When (111) cleavage through a layer of substitutional Nb on Rh sites in Rh (space group Fm3̄m, no. 225) (4.0 Nb per nm² or 1 per 4 primitive cells of the plane, neutral cell, cut between atomic planes 2.19 Å apart) is calculated with RPBE on rescaled r2SCAN geometries (remark: not checked against measurements; may be of another magnetic state), the change in work of separation per Nb solute atom vs. the undoped crystal, without surface relaxation is 0.51 eV, the maximum traction under rigid separation (estimated at the r2SCAN peak-traction opening) is 30.6 GPa and the peak traction change Δσ_max/σ_max,0 relative to the pure crystal (estimated at the r²SCAN peak opening) is 2.8 %.